DFT results

Sn2PbSrO6 (space group #31) by SevenNet-l3i5 (machine-learned potential) -> enthalpy of formation -1.81 eV atom⁻¹
Sn3PbSi (space group R3m) by PET-MAD-S 1.6 (machine-learned potential) -> enthalpy of formation 0.18 eV atom⁻¹
In3CuNi2 (space group #65) by PET-OMat-S (machine-learned potential) -> enthalpy of formation -0.14 eV atom⁻¹
ordered MgS0.8Se0.2 (space group #160) by PBE -> enthalpy of formation -1.38 eV atom⁻¹
Ta4HfC5 (space group #71) by MACE-MPA-0 (machine-learned potential) -> enthalpy of formation -0.75 eV atom⁻¹
ordered CdSn0.25Ge0.25Si0.5N2 (space group #1) by PET-OMAD-S (machine-learned potential) -> enthalpy of formation -0.32 eV atom⁻¹
AlHf2B2 (space group #65) by PBEsol -> enthalpy of formation -0.74 eV atom⁻¹
CdSc2O4 (space group Fd-3m) by r2SCAN (remark: doubtful: it includes the strain energy of another functional's geometry) -> enthalpy of formation -3.14 eV atom⁻¹
ordered SnReS3.5Se0.5 (space group #156) by PET-OMat-S (machine-learned potential) (remark: doubtful: it includes the strain energy of another functional's geometry) -> enthalpy of formation -0.10 eV atom⁻¹
TiSrLiH6 (space group #216) by PET-OMat-S+D3(BJ) (machine-learned potential) -> enthalpy of formation -0.24 eV atom⁻¹
C15 Zn2Zr (space group #227) by r2SCAN -> enthalpy of formation -0.33 eV atom⁻¹; vs experiment: formation enthalpy = -148 kJ/mol, or -0.512 eV/atom (298 K)
InSc4Y2N7 (space group #8) by PET-OMAD-S (machine-learned potential) -> enthalpy of formation -1.67 eV atom⁻¹
MoTiN2 (space group #187) by PBE -> enthalpy of formation -1.09 eV atom⁻¹
Al4CuRu (space group #123) by SevenNet-l3i5 (machine-learned potential) -> enthalpy of formation -0.36 eV atom⁻¹
Ti2WHfO8 (space group #6) by r2SCAN -> enthalpy of formation -3.09 eV atom⁻¹
ZnPbPSb (space group Pmm2) by PBE -> enthalpy of formation 0.06 eV atom⁻¹